Computed values

Crystal & Space group & Functional & Volume [Å³ per atom] \\
\hline
Zr6Ti4AgAu & I4/mmm & r²SCAN & 20 \\
Cd2Zn2S3Se & Cmm2 & MACE-MPA-0 (machine-learned potential) & 24 \\
rhombohedral TaBiBa2O6 & - & PBEsol & 16 \\
HfAgScS4 & Imma & r²SCAN & 22 \\